DFT results

r²SCAN+rVV10 with HSE06 band edges run on Al2O3(100) (C2/m) on a SrSnO3(010) (Pnma) substrate finished: valence offset (film less substrate) = -0.172 eV, conduction offset (film less substrate) = 2.89 eV